Simulation summary

DFT-r2SCAN predicts that Gd4BiSbC4 [P4/mmm] (remark: without LO-TO splitting) has a highest phonon wavenumber at q = 0 (without LO–TO splitting) of 535 cm^-1. DFT-r2SCAN predicts that orthorhombic Ta2AgCo3Ni2 [Cmmm] has a volume of 13 Å3/atom. rVV10 predicts that monoclinic MnTaSe3 [P21/m] (at 2 GPa) has a unit-cell edge length a of 6.840 Å, a b-axis lattice constant of 3.426 Å, a unit-cell parameter c of 9.212 Å, a calculated density of 7.709 g cm⁻³, a mean nearest-neighbor separation of 2.524 Å and a shortest Mn–neighbor distance in the first coordination shell of 2.450 Å. TM predicts that tetragonal MgHgGe2P4 [I-4] (+2.4% [001] uniaxial strain) has an effective mass of electrons of 0.13 mₑ. AM05 gives ilmenite-type MgGeO3 [R-3] a harmonic mean of the directional hole effective masses of 1.998 mₑ. DFT-PBEsol predicts that Rb2VBr5 [I4mm] (-2.4% uniaxial strain along [001], other dimensions held) has a spin polarization near EF of 100 %, a largest local spin magnetic moment μ_spin of 1.863 Bohr magnetons, a strain energy of 1.092 meV per atom and a tension-positive uniaxial stress of -0.399 GPa. revTPSS predicts that trigonal Co3Ni5Ge4 [P3m1] (remark: doubtful: a missing or small moment may come from starting with too little spin, or none) has a DOS near EF (about ±0.4 eV) of 0.754 states/eV per atom. DFT (LDA) predicts that tetragonal Co3Pt2Pd5 [P4/mmm] has a DOS near EF (about ±0.2 eV) of 1.094 states/eV per atom, a spin polarization near EF of -51.11 % and a largest local spin magnetic moment μ_spin of 1.926 Bohr magnetons. DFT-PBEsol predicts that rhombohedral InGa6N7 [R3m] has an effective mass of electrons of 0.13 mₑ. DFT-r2SCAN predicts that Sr3Fe2O4I2 [I4/mmm] has a magnetic moment of 0.7 μB/atom. DFT-PBEsol gives rhombohedral Zn5Se4Te [R3m] a ΔEf of -0.6 eV per atom. DFT-PBEsol gives tetragonal Ni9ZnSb2 [I4/mmm] (I4/mmm ordering, 56% unlike pairs) a volume of 12 Å3/atom.